Calculated properties

Formula; Case; Method; Remark; Result
B1-phase AlN with Mg occupying 25% and Zr occupying 25% of cation sites; fully relaxed, single Al24Mg12Zr12N48 SQS; HSE06 on r²SCAN+rVV10 geometries; the same calculation in r2SCAN+rVV10 missed its lab check; energy difference from the wurtzite phase, E − E_wurtzite 53.7 meV per formula unit
Si(100)-(2×1), with one OH and one H on each dimer, and every OH on the same side of the row; gain peak (mostly the antisymmetric Si-O stretch of O bonded to two Si) in the infrared difference spectrum (after less before, reacting groups only, field normal to the surface, 20 cm-1 line width) of the step O-H* + SiMe3(NMe2) → O-SiMe3* + HNMe2, 1.2 nm² cell; r²SCAN+rVV10; "not checked against measurements; this method's intensities are noisy on Si and Ge, and weak ones by twofold or more; the product may have lower forms"; ΔIIR gained per cell (equal-height single line) 230 km/mol
non-crystalline In–Ga–Zn oxide with [In]:[Ga]:[Zn] = 3:1:1; "O atom (bonded to 2 In and 2 Ga; to 2 In and 1 Ga without the defect; 2.98 Å from the defect) at interstitial H (charge -1; as a hydroxyl; nearest metals Ga at 2.5 Å, In at 2.7 Å, In at 3.0 Å, In at 3.0 Å and In at 3.3 Å)"; r2SCAN; "not checked against measurements; a learned potential made the glass; it may ionize in a larger cell; metals trap two of the electrons, and in HSE06 such forms are almost never as stable as charge +1; includes a lasting rearrangement of the glass; without the cell's charged background, about 0.2 eV higher per unit of positive charge; with the core hole its sign may differ"; "O 1s BE shift (initial state only) vs. mean O BE of the defect-free film 0.66 eV; defect-induced initial-state shift in the O 1s binding energy of the same atom 0.03 eV"
amorphous HfO2 with 6.7 OH per nm²; "reaction O-H* + HfCpCl3 → O-HfCl3* + CpH (HfCpCl3 = trichloro(cyclopentadienyl)hafnium) at a full inhibitor layer of (dimethylamino)trimethylsilane (bound by SiMe3(NMe2) + H* → SiC3H9* + C2H7N; 2.5 per nm²), less one molecule per cell,, 1.19 nm² cell"; HSE06-D3(BJ)//r²SCAN+rVV10; "not checked against measurements; one patch of a glass that a learned potential made"; "saddle-point energy relative to the isolated reactants -0.28 eV; ETS − EIS, with the adsorbed state as initial state (IS) 1.23 eV; transition-state energy difference between the inhibited and uninhibited surfaces (inhibited − uninhibited, each at its best site) 1.03 eV; ΔE_rxn (separated reactants → adsorbed products) -0.71 eV; E(separated products) − E(separated reactants) -0.64 eV"
the reactant complex of the gas-phase ligand exchange HfF4 + Zn(C2H5)2 → Hf(C2H5)F3 + Zn(C2H5)F; singlet; PBE0-D3(BJ)//ωB97X-D3(BJ); not checked against measurements; enthalpy relative to the separated reactants at 298 K -22.0 kJ mol⁻¹
single copper adatom at a close-packed step of Al(100); -; transition-state theory on PBEsol with r²SCAN+rVV10's prefactor; the same calculation in r2SCAN+rVV10 missed its lab check on barriers; "adatom jump rate per path on the terrace at 25 °C 2.7e-05 s⁻¹; adatom jump rate per path on the terrace at 100 °C 0.079 s⁻¹; adatom jump rate per path on the terrace at 250 °C 700 s⁻¹; adatom jump rate per path on the terrace at 400 °C 110000 s⁻¹"
reaction Rh(cod)(Cp)* → Rh(cyclo[CCHCHCHCH])(cod)* + H* on Rh(111) precovered with 5.1 H per nm²; 1.57 nm² cell, cod: 1,5-cyclooctadiene; harmonic transition-state theory on optB88-vdW//rev-vdW-DF2; "the same calculation in rev-vdW-DF2 missed its lab check on clean surfaces' barriers; the barrier may be too high, as the path starts above the reactants' lowest state; any barrier to entering the layer is left out; may be too fast, as any rise to the separated fragments isn't counted"; decadic logarithm of the reactive sticking coefficient at 300 °C in the absence of blocking by the layer 0.0
wurtzite-type GaN containing Hf at 18.8% of cation sites and charge-balancing cation vacancies at 6.25% of cation sites; zero stress, one Ga36Hf9N48 special quasirandom structure (SQS), single-domain; HSE06; "the same calculation in r2SCAN+rVV10 missed its lab check; functionals disagree widely"; "piezoelectric coefficient d33 7.2 pm/V; effective thin-film piezoelectric constant d33,f, clamped in plane, along c 4.58 pm/V"